Computed values

With r2SCAN+rVV10, we obtain for O2(ads) on a-Ta2O5, OH site density 4.7 /nm² (undissociated, 0.79 molecules/nm²) (remark: one small patch, and a learned potential made the glass; the surface is metastable, as it has a lower form) an E_def,surf of 0.00 eV, an energy cost of distorting the adsorbate from its free geometry to its adsorbed geometry of 0.00 eV, an interaction term of the adsorption energy, with adsorbate and surface in their deformed geometries of -0.22 eV, a change in nonlocal dispersion energy on adsorption of -0.14 eV, a ΔZPVE upon adsorption of 0.02 eV and a harmonic wavenumber of the highest-frequency adsorbate mode of 1619 1/cm. With DD-r2SCAN, we obtain for F on O's site in Si2N2O in Cmc21 (net spin 1 μB at charge 0 and 0 μB at charge -1, in a metastable form at charge -1) (remark: one charge is never the lowest (negative U); such barriers missed their lab check, and real ones can be far lower) a classical e⁻ capture barrier (CCD curve crossing, q_initial = 0) of 0.17 eV and an activation barrier for capture of an electron at charge 0, Marcus model of 0.15 eV. Calculations on the aluminum–nitrogen complex (Al_Zr–N_O) in HfZrO4 (hafnium zirconate) in Pc (polar orthorhombic phase, Hf and Zr in alternate (001) planes, charge -1, spin 1/2, on the O site with 1 Hf and 2 Zr at a mean 2.11 Å, about C1 symmetry, nucleus: Hf with 6 O at 2.02 to 2.32 Å and 1 N at 2.22 Å, 2.22 Å from the atom with the most spin) with DFT-HSE06 yield an integrated spin magnetization in the atom's Voronoi volume of -0.004 electrons, an integrated s spin density inside the atomic PAW sphere of -0.001 electrons and an integrated d spin density inside the atomic PAW sphere of -0.006 electrons. With rev-vdW-DF2, we obtain for the band of the bend of SiH bonded to Ge and two Si (2 modes per cell) beside the reacting site before the step SiH4(g) → SiH3* + H* (at two bonded surface atoms (bare Ge and bare Ge)) on otherwise H-terminated Si(110) (computational cell 1.3 nm² in area) a harmonic freq. (intensity-weighted avg.) of 595 1/cm. With r2SCAN+rVV10//rev-vdW-DF2, we obtain for CHOH adsorbed on Rh(111) precovered with 1.3 (Cp) per nm² (1.57 nm² cell) (remark: the same calculation in rev-vdW-DF2 missed its lab check on clean surfaces; the slab's lower magnetic state isn't used) a formation energy taking CH4(g), H2O(g) and H2(g) as reference states of 1.28 eV. Calculations on a knocked-on carbon atom in SiC (carborundum) in P63mc (4H polytype, PKA on one of the inequivalent sites, coordinated by 4 Si, 192-atom supercell at 0 K, recoil direction about 3° from [000-1] and 3° from the direction to a bonded neighbor, impact parameter 0.1 Å with the Si atom 1.9 Å ahead) with r2SCAN molecular dynamics (remark: not checked against measurements) yield a threshold displacement energy for any permanent damage of 93.0 eV and an Ed (Frenkel defect, not necessarily of the primary knock-on atom) of 93.0 eV. Calculations on the gas-phase protolysis Ta((CH3)3CN)(N(CH3)2)3 + (CH3)2NNH2 → Ta(CH3N(CH3)NH)((CH3)3CN)(N(CH3)2)2 + HN(CH3)2 with transition-state theory with Eckart tunneling on PW6B95-D3(BJ)//ωB97X-D3(BJ) (remark: the same calculation in ωB97M-V missed its lab check on rates) yield a log₁₀ of the rate coefficient in cm³ molecule⁻¹ s⁻¹ at 100 °C in the high-pressure limit of -19.7, a log₁₀ of the rate coefficient in cm³ molecule⁻¹ s⁻¹ at 200 °C in the high-pressure limit of -19.1, a log₁₀ of the rate coefficient in cm³ molecule⁻¹ s⁻¹ at 300 °C in the high-pressure limit of -18.7 and a log₁₀ of the rate coefficient in cm³ molecule⁻¹ s⁻¹ at 400 °C in the high-pressure limit of -18.3. With harmonic transition-state theory on rev-vdW-DF2, we obtain for the reaction Sc(Me-amd)Cp2* + H* → Sc(Me-amd)(Cp)* + CpH* on Sc/Si-terminated ScSi(010) (axes c < a < b) (Me-amd: N,N'-dimethylacetamidinate) (remark: this method missed its lab check on barriers; the path may rise further; only an estimate, as no saddle converged) a 300 °C reverse rate constant per site at unit coverages, log10(k/s⁻¹) of -4.5. With DFT-HSE06, we obtain for the carbon–titanium complex (C_Si–Ti_Si) in beta-trisilicon tetranitride (charge -3, spin 1/2, about C1 symmetry, nucleus: Si with 4 N at 1.70 to 1.76 Å, 2.95 Å from the atom with the most spin) (remark: the isotropic part lacks core polarization) a smallest-magnitude principal value of the ²⁹Si hyperfine tensor of -4.33 MHz, a ²⁹Si hyperfine parameter A2 (principal values ordered by magnitude) of -4.58 MHz and a largest-magnitude principal value of the ²⁹Si hyperfine tensor of -7.10 MHz. Calculations on Cu3 Sn1 in Pmmn (D0ₐ-type (b < c < a), uniaxial tensile stress along [001]) with DFT-r2SCAN yield an energy relative to the unstrained structure at 1% tensile strain of 0.3 meV/atom, an energy relative to the unstrained structure at 2.5% tensile strain of 2.0 meV/atom, an energy relative to the unstrained structure at 5% tensile strain of 7.6 meV/atom, an energy relative to the unstrained structure at 7.5% tensile strain of 16.5 meV/atom, an energy relative to the unstrained structure at 10% tensile strain of 27.8 meV/atom and an energy relative to the unstrained structure at 12.5% tensile strain of 40.3 meV/atom. With r2SCAN ΔSCF on r2SCAN+rVV10 geometries, we obtain for a C atom (in C2H3O2; bonded to 3 H and C) of the adsorbed product of the step OH* + AcOH → OAc* + H2O on hydroxylated bixbyite In2O3(111) surface with 3.4 bridging OH groups per nm² (at a coverage of 0.56/nm²) (remark: the product may have lower forms) a BE(C 1s) relative to E_vac of the surface prior to adsorption (single-line experimental calibration) of 289.86 eV. Calculations on an ordered monolayer of the phosphonic acid C12H11O3P (R-PO(OH)2 → RPO3H* + ½ H2, R = biphenyl-4-yl) on bare Co(0001) (4.76 molecules per nm², 2 per cell) with optB88-vdW on rev-vdW-DF2 geometries (remark: not checked against measurements; uncertain by about 0.2 μB) yield a coating-induced spin moment change of the ferromagnetic slab of -0.2 μB per molecule. With ωB97M-V/SMD//B3LYP-D4, we obtain for the aqueous cleavage of the Si-N bond of SiF3-N(SiH3)2 (a cluster model of silicon nitride) by OH⁻ (2 further explicit waters, etchant at 1 mol/L, associative path) (remark: this method missed its lab check; ωB97M-V's Si-N barriers are far below those from measured etch rates) a free energy of activation ΔG_act (25 °C, max. rise from reactants or any prior minimum) of 83.0 kJ mol⁻¹ and a log10 of the pseudo-first-order Eyring rate constant per bond in s⁻¹ at 25 °C and 1 mol/L etchant of -1.8. Calculations on the reaction Se-Se + HCl → Se-Cl + H-Se of one molecule with one Se-Se bond in glassy As2Se3 (at a representative 2.35 Å bond whose attacked Se binds 1 Se and 1 As and whose leaving Se binds 1 Se and 1 As at 103° to the bond) with transition-state theory on r2SCAN+rVV10 (remark: not checked against measurements; a learned potential made the glass; other bonds change too; rough, as the saddle's unstable mode wasn't resolved; no tunnelling or back reaction) yield a log10 of the pre-exponential factor in s⁻¹ at 900 °C, including the zero-point contribution of 12.9. Calculations on a rhenium atom occupying a tungsten lattice site in 2H-tungsten(IV) selenide in P63/mmc (net spin moment: 1 μB for charge 0, 0 μB for charge -1) with DFT-HSE06 (remark: such barriers missed their lab check, and real ones can be far lower) yield a classical e⁻ capture barrier (CCD curve crossing, q_initial = 0) of 0.03 eV, an activation barrier for capture of an electron at charge 0, Marcus model of 0.03 eV and a Marcus hole-capture barrier, q = -1 of 1.81 eV. Calculations on a loss peak (mostly the C-H stretch of CH3 bonded to Mo and Si) in the infrared difference spectrum (after less before, reacting groups only, field normal to the surface, 20 cm-1 line width) of the step Cl* + SiMe3* → SiMe3Cl (earlier: SiMe3Cl dissociates at its bond to Cl) on uncovered (110) face of molybdenum (computational cell 1.1 nm² in area) with r2SCAN+rVV10 (remark: such values missed their lab check in r2SCAN+rVV10; the product may have lower forms) yield a harmonic vibrational frequency of 3030 1/cm. Calculations on the reaction Mo(cyclo[CCHCHCHCH])* → Mo* + cyclo[CCHCHCHCH]* on Mo/Si-terminated tetragonal MoSi2(110) with RPBE//rev-vdW-DF2 (remark: DFT didn't follow the whole path) yield a forward activation barrier from the adsorbed reactant of 2.28 eV. With HSE06-D3(BJ)//r2SCAN+rVV10, we obtain for the reaction NiCl2(TMEDA)* + 2 H* (on O) → Ni vacancy holding 2 H + NiCl2(TMEDA)(g) (TMEDA = tetramethylethylenediamine) at a top Ni atom (originally bonded to 5 O) on NiO(100) at zero adsorbate coverage (periodic surface cell, 1.38 nm² in area) (remark: not checked against measurements) an energy change on desorption of the etch product of 2.22 eV. Calculations on gaseous Hf(NEt2) (name: (diethylamido)hafnium) with binary-encounter-Bethe (BEB) theory on G0W0 levels//ωB97X-D3(BJ) (remark: not checked against measurements) yield a 50 eV total electron ionisation (EI) cross-section of 21.3 Å², a 70 eV total electron ionisation (EI) cross-section of 21.6 Å², a 100 eV total electron ionisation (EI) cross-section of 20.4 Å², a 200 eV total electron ionisation (EI) cross-section of 15.6 Å², a 500 eV total electron ionisation (EI) cross-section of 8.94 Å² and a 1000 eV total electron ionisation (EI) cross-section of 5.37 Å². Calculations on Y-doped polar orthorhombic HfO2 (Pca2₁) with Y on 6.25% of cation sites and charge-compensating vacancies on 1.56% of O sites (on a (111) polar-phase template at 0% epitaxial strain, in its own energetically favored orientation, one Hf30Y2O63 quasirandom configuration) with r2SCAN+rVV10 (remark: not checked against measurements) yield a minimum pseudocubic lattice parameter of 5.036 Å, a length of the middle pseudocubic axis of 5.079 Å and a pseudocubic long-axis length of 5.240 Å. Calculations on the band of the symmetric Hf-O stretch of OH bonded to two Hf (2 modes per cell) at the reacting site after the step O-H* + HfCl4 → O-HfCl3* + HCl on amorphous HfO2 with a surface OH density of 6.7 nm⁻² (computational cell 1.2 nm² in area) with r2SCAN+rVV10 (remark: not checked against measurements; one small patch, and a learned potential made the glass; the product may have lower forms; less sure, as it couples to atoms that were held) yield an integrated IR absorption intensity per cell, polarised along the surface normal of 6.8 km/mol. With rev-vdW-DF2//r2SCAN+rVV10, we obtain for the reaction O-SiH3* + MeOH → O-SiH2(OMe)* + H2 (co-reactant's ligand exchange; following O-H* + SiH3(NiPr2) → O-SiH3* + HNiPr2; the grafted Si is bonded to one O of the surface) on α-cristobalite SiO2(101) with a single-silanol surface concentration of 4.9 × 10¹⁴ cm⁻² (simulation box cross-sectional area: 1.63 nm2) (remark: not checked against measurements) an E_ads before reaction (negative = bound) of -0.77 eV, an E_rxn (non-interacting reactants to non-interacting products) of -1.27 eV, an energy of reaction with all products still adsorbed, relative to the isolated reactants of -1.33 eV and a desorption energy of the gas-phase product of 0.06 eV. With PBEsol (partly with r2SCAN force constants) + T-matrix and Boltzmann transport, we obtain for a germanium atom occupying an indium lattice site in ZnInGaO4 (IGZO) in R3m (modeled as ordered, q = +1 defects at 1E20/cm³, no phonon scattering by electrons or holes) (remark: the same calculation in r2SCAN missed its lab check on dopants that give free carriers; the defect's scattering is probably a little low; the real, disordered material conducts heat much less well) a mode-averaged phonon-defect scattering rate at ν = 3 THz of 21 ns⁻¹. Calculations on the reaction Ga* + 3 F* + 3 Hhfac(g) → Ga vacancy + Ga(hfac)3(g) + 3 HF(g) at a top Ga atom (originally bonded to 6 F) on GaF3(01-12) at its sixfold site (2.01 nm² cell) with RPBE//r2SCAN+rVV10 (remark: r2SCAN+rVV10 missed its lab check on which materials etch) yield an energy of the overall reaction per atom removed of 1.69 eV. With r2SCAN+rVV10, we obtain for the reaction Te (adatom) + P (top layer) → Te (top layer) + P (adatom) (incorporation of an adatom) on clean GaP(110) slab (simulation box cross-sectional area: 1.25 nm2) (remark: not checked against measurements) an E_inc, negative when favourable of 0.26 eV. Calculations on polar orthorhombic (Pca21) ZrO2 with Al on 6.25% of the cation sites and H on 3.12% of the anion sites (stress-free, one quasi-random Zr30Al2O62H2 cell, uniform polarization reversal with oxygen crossing the cation planes, through Pbcm) with r2SCAN+rVV10 (remark: this method missed its lab check; real films switch at far lower fields) yield an intrinsic coercive field from the maximum slope of the switching path, forward of 13.8 MV/cm and an Ec (intrinsic, max. path slope, backward) of 14.0 MV/cm. Calculations on substitutional Y on the Ir site at the 1/2⟨110⟩ edge dislocation in Ir (iridium) in Fm-3m (1/2⟨110⟩(111) slip system, dislocation line along ⟨112⟩, one defect every 9.4 Å along the dislocation) with r2SCAN on PBEsol geometries (remark: this method missed its lab check in other metals) yield an Eb to the dislocation, positive if attractive of 4.07 eV. Calculations on an extra In atom in amorphous CaMgSi2O6 (charge 0, mean over cells' lowest sites) with r2SCAN+rVV10 on r2SCAN geometries (remark: not checked against measurements; a learned potential made the glass) yield a solution energy relative to bulk In of 2.35 eV and a solution energy relative to a free indium atom of -0.30 eV. Calculations on vacancy-assisted calcium migration in TaB2 (tantalum diboride) in P6/mmm (on the Ta sublattice, in a pair with one Ta vacancy) with PBEsol on r2SCAN geometries (remark: not checked against measurements) yield a binding energy of the solute–vacancy pair (positive values mean binding) of -0.01 eV. With r2SCAN+rVV10, we obtain for a tin atom occupying a selenium lattice site in antimonselite (diantimony triselenide) (Wyckoff 4c, CN = 3 (Sb), d_avg = 2.87 Å) a dNN(Sn–Se) at q = +4 of 2.69 Å, a displacement of Sn from the lattice site in charge state +4 of 1.57 Å, a dNN(Sn–Se) at q = +2 of 2.64 Å, a displacement of Sn from the lattice site in charge state +2 of 1.58 Å, a dNN(Sn–Se) at q = 0 of 2.82 Å and a displacement of Sn from the lattice site in charge state 0 of 0.73 Å. Calculations on a free-standing (001) slab of monoclinic (P21/c) HfO2 with 6 cation layers (2×1 lateral cell (53 Å²), no adsorbates, 2 substitutional Sc at Hf sites and 1 V_O, dopants in the subsurface cation layer) with r2SCAN on r2SCAN+rVV10 geometries (remark: the same calculation in r2SCAN+rVV10 missed its lab check) yield a segregation energy relative to the film midplane, with E_seg < 0 meaning segregation is favourable of -0.109 eV per Sc. Calculations on an extra Ir atom in amorphous SiO2 of low density (charge 0, mean over cells' lowest sites) with DFT-r2SCAN (remark: the glass is a bond-switching model) yield a Bader charge on the Ir atom of -0.15 e and a net magnetic moment (spin) of 1 Bohr magnetons.